Task: estimate the r2SCAN+rVV10 with HSE06 band edges result for a film of orthorhombic ScAlN2 (110) [wurtzite (10-10)] on cubic BeS (110).
Answer: valence band offset (ScAlN2 relative to BeS) -0.218 eV and conduction band offset (ScAlN2 relative to BeS) -0.0866 eV

Task: estimate the HSE06 with spin–orbit coupling result for the In0.0625Al0.5Ga0.4375As0.875P0.125–AlGaAs (12.5% Al) heterointerface on a (001) AlAs0.75P0.25 substrate.
Answer: conduction band offset (Al0.125Ga0.875As relative to In0.0625Al0.5Ga0.4375As0.875P0.125) -0.166 eV, valence band offset (In0.0625Al0.5Ga0.4375As0.875P0.125 relative to Al0.125Ga0.875As) -0.258 eV, theoretical energy gap of In0.0625Al0.5Ga0.4375As0.875P0.125 1.90 eV and theoretical energy gap of Al0.125Ga0.875As 1.47 eV

Task: estimate the HSE06 with spin–orbit coupling result for the InGaAs (87.5% In)–InP heterointerface on a (001) InP substrate.
Answer: conduction band offset (InP relative to In0.875Ga0.125As) 0.460 eV, valence band offset (In0.875Ga0.125As relative to InP) 0.555 eV, theoretical energy gap of In0.875Ga0.125As 0.369 eV and theoretical energy gap of InP 1.38 eV

Q: What does r2SCAN+rVV10 with HSE06 band edges give for cubic TmAu (110) on cubic CdSe (110) (remark: this method failed a lab check: a barrier's change between two metals on one substrate; 4f levels left out)?
A: The n-type Schottky barrier is -0.230 eV and the p-type Schottky barrier is 1.62 eV.

Q: What does r2SCAN+rVV10 give for the interface between Pt (001) and YTaO4 (−111) (remark: this method failed a lab check: a work of adhesion's change between two substrates)?
A: The interfacial work of separation is 1.12 J/m², the min(W_sep, 2γ_metal) is 1.12 J/m² and the contact angle (CA) is 124 °.

Q: What does r2SCAN+rVV10 with HSE06 band edges give for cubic CoSi2 (111) on cubic CeO2 (111) (remark: this method failed a lab check: a barrier's change between two metals on one substrate)?
A: The n-type Schottky barrier is 0.740 eV and the p-type Schottky barrier is 2.74 eV.

Q: What does r2SCAN+rVV10 give for a tetragonal Ba2ZnN2 (101)/tetragonal Pr2O2Te (101) stack, lattice match 2?
A: The interfacial work of separation is 1.40 J/m², the shortest interfacial contact distance is 2.40 Å and the interface dipole barrier is -1.22 eV.

Q: What does r2SCAN with HSE06 band edges give for a PdIn/ZnTe (110) Schottky junction (remark: this method failed a lab check: a barrier's change between two contacts on one III–V crystal; this method failed a lab check: a barrier's change between two nitrides or other such compounds on Si or Ge)?
A: The n-type Schottky barrier is 1.47 eV and the p-type Schottky barrier is 0.493 eV.

Q: What does r2SCAN+rVV10 give for an orthorhombic LaLuO3 (100)/cubic La2O3 (110) stack?
A: The interfacial work of separation is 1.65 J/m², the shortest interfacial contact distance is 2.17 Å and the interface dipole barrier is 1.18 eV.

Q: What does r2SCAN+rVV10 give for Fd-3m YPt2(100) on Fm-3m BaO(100) (remark: this method failed a lab check: work of separation)?
A: The interfacial work of separation is 1.50 J/m².

Task: estimate the r2SCAN+rVV10 result for a monoclinic Sb2AsS2 (20-1)/orthorhombic perovskite BaTiO3 (010) stack.
Answer: interfacial work of separation 0.512 J/m², shortest interfacial contact distance 2.30 Å and interface dipole barrier 0.523 eV

Task: estimate the HSE06 with r2SCAN's spin-orbit shift result for Mo0.75W0.25S2 on MgAl2S4.
Answer: theoretical energy gap of MgAl2S4 3.02 eV and theoretical energy gap of Mo0.75W0.25S2 2.06 eV

Task: estimate the a fit to the RPA's screening (on r2SCAN's bands) result for rhombohedral Sc6SeO12 [R-3].
Answer: inverse screening radius 1.46 Å⁻¹

Task: estimate the r2SCAN+rVV10 result for I41/amd LuPO4(100) on P63mc InN(10-10).
Answer: interfacial work of separation 0.813 J/m², shortest interfacial contact distance 2.31 Å and interface dipole barrier 0.176 eV

Q: What does r2SCAN+rVV10 give for a cubic Nb3Ge (110)/1:2 ordered perovskite Ba3MgNb2O9 (11-20) stack?
A: The shortest interfacial contact distance is 2.07 Å and the interface dipole barrier is 0.731 eV.

Q: What does HSE06 with spin–orbit coupling give for the CdTe–ZnCdTe (43.75% Zn) heterointerface on a (001) CdTe substrate?
A: The conduction band offset (Zn0.4375Cd0.5625Te relative to CdTe) is 0.145 eV, the valence band offset (CdTe relative to Zn0.4375Cd0.5625Te) is -0.0896 eV, the theoretical energy gap of CdTe is 1.27 eV and the theoretical energy gap of Zn0.4375Cd0.5625Te is 1.32 eV.

Q: What does HSE06 with spin–orbit coupling give for the ZnMgS (25% Zn)–ZnSSe (62.5% Se) heterointerface on a (001) Zn0.6875Cd0.3125S substrate?
A: The conduction band offset (ZnS0.375Se0.625 relative to Zn0.25Mg0.75S) is -0.277 eV, the valence band offset (Zn0.25Mg0.75S relative to ZnS0.375Se0.625) is -1.24 eV, the theoretical energy gap of Zn0.25Mg0.75S is 4.14 eV and the theoretical energy gap of ZnS0.375Se0.625 is 2.62 eV.

Task: estimate the r2SCAN result for a Ti5Ge3/SiGe (110) Schottky junction.
Answer: interfacial energy 0.590 J/m²

Q: What does G0W0@r2SCAN give for monoclinic scandium pyrosilicate (Sc2Si2O7) [P2_1/c]?
A: The theoretical G₀W₀ gap is 8.06 eV.

Task: estimate the r2SCAN result for monoclinic Mg3Se2S [Cc].
Answer: net magnetic moment μ 0.00 Bohr magnetons per atom

Task: estimate the r2SCAN+rVV10 result for P-4m2 InGaSb2(100) [zincblende (110)] on R-3m LiRhO2(10-14).
Answer: interfacial work of separation 0.958 J/m², shortest interfacial contact distance 1.89 Å and interface dipole barrier 0.102 eV

Task: estimate the r2SCAN+rVV10 with HSE06 band edges result for a film of trigonal CaMg2N2 (0001) on cubic Ge (111), lattice match 2.
Answer: valence band offset (CaMg2N2 relative to Ge) -0.781 eV and conduction band offset (CaMg2N2 relative to Ge) 1.85 eV

Task: estimate the r2SCAN result for Pt3Ca on amorphous ZrO2 (remark: a learned potential made the glass).
Answer: work function of the separated electrode 2.85 eV and unrelaxed W_ad 2.39 J/m²

Q: What does r2SCAN+rVV10 give for a fcc Cu (111)/monoclinic YTaO4 (010) stack (remark: this method failed a lab check: work of separation)?
A: The interfacial work of separation is 0.674 J/m².

Task: estimate the r2SCAN+rVV10 with HSE06 band edges result for a film of corundum-type Cr2O3 (0001) on hexagonal BN (0001).
Answer: valence band offset (Cr2O3 relative to BN) 0.846 eV and conduction band offset (Cr2O3 relative to BN) -0.126 eV

Task: estimate the r2SCAN+rVV10 result for the interface between Ni (001) and WO3 (−101) (remark: this method failed a lab check: a work of adhesion's change between two substrates).
Answer: interfacial work of separation 1.07 J/m², min(W_sep, 2γ_metal) 1.07 J/m² and contact angle (CA) 129 °

Q: What does r2SCAN give for tetragonal VCo4Ga3 [I4/mmm]?
A: The ρ is 8.77 g cm⁻³, the decomposition energy ΔE_d (compound minus competing phases) is 5 meV per atom, the cohesive energy is 4.26 eV atom⁻¹ and the DOS at the Fermi level is 0.48 per eV per atom.

Q: What does r2SCAN+rVV10 with HSE06 band edges give for P42/mnm SnO2(110) on P3221 CaIr2P2(10-10)?
A: The valence band offset (SnO2 relative to CaIr2P2) is -2.74 eV and the conduction band offset (SnO2 relative to CaIr2P2) is -0.554 eV.

Task: estimate the r2SCANh result for NiTeO4 [P21/c].
Answer: E_form -1.22 eV atom⁻¹

Q: What does r2SCAN+rVV10 give for a hexagonal Ta2GaC (0001)/cubic TiC (100) stack?
A: The interfacial work of separation is 4.43 J/m², the shortest interfacial contact distance is 2.21 Å and the contact potential is 0.503 eV.

Q: What does r2SCAN give for triclinic Sn5O2(PO4)2 [P-1]?
A: The ρ is 4.55 g cm⁻³, the decomposition energy ΔE_d (compound minus competing phases) is 0 meV per atom and the cohesive energy is 4.88 eV atom⁻¹.

Task: estimate the r2SCAN result for orthorhombic lanthanum monosilicide (LaSi) [Cmcm].
Answer: compression modulus 70 GPa